r2SCAN+rVV10 predicts that Fm-3m Co(111) on P-6m2 MoP(10-11) has a separation work of 4.13 J/m2, a minimum atom–atom distance between film and substrate of 2.32 Å and a work function of Co minus that of MoP of 0.88 eV.